First-principles data

ordered InP$_{0.4}$Sb$_{0.6}$ in Imm2, no. 44; LDA; cell volume per atom: 30 Å3/atom
zincblende SnC(1 1 0) surface, 5.3 Å film, hydrogen-capped; GGA-PBEsol; ionization potential: 4.7 eV